Computed values

Mn2SbVO6 in P21/c, (010) surface, 5.4 Å film by r²SCAN (remark: not the ground state) => max. atomic spin moment ms 4.209 μ_B
(112̄0)-oriented Co₄ZnGa₃ surface in #166, thickness t = 6.0 Å by HSE06 => max. atomic spin moment ms 1.798 μ_B
MnSe (manganese selenide) in #38 by r²SCAN => max. atomic spin moment ms 4.360 μ_B
LaCrOSe2 in C2/m, (010) surface, 5.8 Å film by r²SCAN+rVV10 => max. atomic spin moment ms 3.596 μ_B
Ca2NiWO6 in P21/c, (010) surface, 11.0 Å film by r²SCAN => max. atomic spin moment ms 1.678 μ_B
V₂Sn₂S₃Se₅ in #8 by HSE06+D3(BJ) => max. atomic spin moment ms 1.375 μ_B
Li4IrO4 in I4/m by r²SCAN+D3(BJ)-ATM (remark: not the ground state) => max. atomic spin moment ms 1.462 μ_B
In₇GaP₄As₄ in #160, neutral vacancy on the P sublattice (site 1 of 4), 48-atom supercell by r²SCAN+D3(BJ) => max. atomic spin moment ms 0.085 μ_B
CeNiAs in #187 by TASK => max. atomic spin moment ms 0.861 μ_B
MgV₄O₁₀ in #2 by r²SCAN+D3(BJ)-ATM => max. atomic spin moment ms 0.773 μ_B
K₄HClBr₂ in #10, O-on-Cl substitution, 1 out of 4 by HSE06 (remark: doubtful: differences from other cells or methods may come from unequal k-meshes, smearings or other settings) => max. atomic spin moment ms 0.970 μ_B
(001)-oriented trirutile nickel tantalate surface, thickness t = 4.5 Å by HSE06 => max. atomic spin moment ms 1.762 μ_B
NpO2 in Fm-3m by PBEsol+U => max. atomic spin moment ms 3.086 μ_B
cubic perovskite strontium ferrate(IV) in #221 by HSE06 => max. atomic spin moment ms 3.581 μ_B; vs experiment: ordered moment = 2.7 μB (cubic perovskite, for Fe, spiral order, near-stoichiometric oxygen)
VGaO₃ in #63 by BEEF-vdW (remark: not the ground state) => max. atomic spin moment ms 1.883 μ_B
triclinic La₂W₂O₉, Hf-on-La substitution (site 2 of 2), 1 out of 4 by r²SCAN (remark: doubtful: the result may have an error that comes from the set-up or the analysis) => max. atomic spin moment ms 0.186 μ_B
KH2NiPO5 in Pmn21, (100) surface, 5.5 Å film by HSE06 => max. atomic spin moment ms 1.706 μ_B
NiMoO₄ (nickel molybdate) in #63, (110) face, thickness t = 4.7 Å by optB88-vdW => max. atomic spin moment ms 1.496 μ_B
Zn₈In₈PO₁₉ in #160 by PBEsol+D3(BJ) => max. atomic spin moment ms 0.500 μ_B
Cu2CrSiSe4 in Fmm2 by HSE06 => max. atomic spin moment ms 3.705 μ_B
MgCoCuO₄ in #74 by r²SCAN+rVV10 => max. atomic spin moment ms 1.000 μ_B
Mg₃VO₄ in #13 by BEEF-vdW => max. atomic spin moment ms 2.434 μ_B
U3O8 in Cmmm, (100) surface, 3.5 Å film by PBEsol+U => max. atomic spin moment ms 0.847 μ_B
Cs₂UBr₆ (cesium hexabromouranate(IV)) in #225 by PBEsol+U (remark: doubtful: the cells may be in different spin or electronic states, so their differences needn't come from the stated change) => max. atomic spin moment ms 1.988 μ_B
(001)-oriented TiVO₄ surface in #11, thickness t = 17.9 Å by r²SCAN => max. atomic spin moment ms 0.792 μ_B
zinc-blende GaP in F-43m, Ru substituting for Ga, 1 in 27 by HSE06 => max. atomic spin moment ms 0.380 μ_B
(001)-oriented spinel manganese dioxide surface, thickness t = 4.0 Å by vdW-DF2 (remark: not the ground state) => max. atomic spin moment ms 2.624 μ_B
double perovskite Sr₂CoNbO₆ in #225, neutral vacancy on the Sr sublattice, 40-atom supercell by r²SCAN+rVV10 => max. atomic spin moment ms 3.185 μ_B
Ba₂V₃O₉ in #4, Cr-on-vanadium substitution (site 3 of 3), 1 out of 6 by HSE06 (remark: doubtful: differences from other cells or methods may come from unequal k-meshes, smearings or other settings) => max. atomic spin moment ms 2.534 μ_B
Ag₂RuBr₆, neutral vacancy on the Ru sublattice in a sheet, 36-atom supercell by HSE12s => max. atomic spin moment ms 1.456 μ_B
ZnCrAlS₄ in #74 by r²SCAN+rVV10 => max. atomic spin moment ms 2.859 μ_B
ZnSi₃₄C₃₅ in #146 by r²SCAN => max. atomic spin moment ms 0.272 μ_B